Calculated properties

Within HSE06, Mg_{B}–N_{B} in hexagonal BN (at the measured lattice, charge +2, spin 1/2, about C1 symmetry, nucleus: B with 3 N at 1.43 to 1.44 Å, 1.43 Å from the atom with the most spin) is found to have a ¹¹B nuclear quadrupole coupling eQV_zz/h of 3.74 MHz, an asymmetry parameter of the electric-field-gradient (EFG) tensor of 0.21, a net spin within the atom's Voronoi cell of -0.002 electrons, a local s-channel spin population (PAW-sphere projection) of -0.004 electrons and a spin-up minus spin-down p occupation in the atom's PAW sphere of -0.008 electrons.